First-principles data

With Boltzmann equation in r2SCAN+U, with Ba's mass set to 300, we obtain for BaLu2MnO5 (space group Pnma) (temperature: 300, mass of: Ba, mass: 300.0) (remark: without scattering by spins) a lattice thermal conductivity along the b axis at 300 K (BTE, r2SCAN+U) with the atomic mass of one element modified of 3.19 W/(m·K) and a c-axis lattice thermal conductivity at 300 K from the Boltzmann transport equation in r2SCAN+U with the atomic mass of one element modified of 2.62 W/(m·K).
Calculations on MgVO2 (space group P4/mmm) (temperature: 300, mass of: Mg, mass: 50.9) with Boltzmann equation in r2SCAN+U, with Mg's mass set to 50.9 (remark: without scattering by spins) yield a lattice thermal conductivity along the b axis at 300 K (BTE, r2SCAN+U) with the atomic mass of one element modified of 28.03 W/(m·K) and a c-axis lattice thermal conductivity at 300 K from the Boltzmann transport equation in r2SCAN+U with the atomic mass of one element modified of 26.15 W/(m·K).
With Boltzmann equation in r2SCAN+U, with O's mass set to 4, we obtain for VO (space group Pmmn) (temperature: 300, mass of: O, mass: 4.0) (remark: without scattering by spins) a lattice thermal conductivity along the b axis at 300 K (BTE, r2SCAN+U) with the atomic mass of one element modified of 121.43 W/(m·K) and a c-axis lattice thermal conductivity at 300 K from the Boltzmann transport equation in r2SCAN+U with the atomic mass of one element modified of 92.09 W/(m·K).
With Boltzmann equation in r2SCAN+U, with Al's mass set to 69.7, we obtain for inverse spinel NiAl2O4 (space group Imma) (temperature: 300, mass of: Al, mass: 69.7) (remark: without scattering by spins) a lattice thermal conductivity along the b axis at 300 K (BTE, r2SCAN+U) with the atomic mass of one element modified of 36.63 W/(m·K) and a c-axis lattice thermal conductivity at 300 K from the Boltzmann transport equation in r2SCAN+U with the atomic mass of one element modified of 38.56 W/(m·K).